Computed values

crystal; case; theory; remark; lower bound on the uptake rate on Ru(0001) relative to that on SiOCH at 150 °C, as log10; upper limit of the common logarithm of the uptake rate on Ru(0001) divided by that on SiOCH, 150 °C
clean Ru(0001) vs. SiOCH modelled as methylated a-SiO2 with 2.8 Si-CH3/nm² and 1.4 OH/nm²; "initial uptake of bis(ethylcyclopentadienyl)ruthenium after the inhibitor 1,2-ethanedithiol (100 Pa; a full layer wherever it stays), precursor at 10 Pa"; transition-state theory on rev-vdW-DF2//r2SCAN+rVV10 (no better than guessing on published processes); "this method missed its lab check on sticking probabilities; first steps on ideal surfaces, not a film's selectivity; one patch of a glass that a learned potential made; the limits are for a further step that takes 1 s or no time; the slab may have a lower form; this approach missed its lab check on selectivity; uptake on Ru(0001) is rough; uptake on SiOCH may be too high"; 9.6; 12.6